Q: What does r2SCAN give for La2Pt3 [#64]?
A: The average imaginary part of the interband relative permittivity (800–2500 nm) is 38.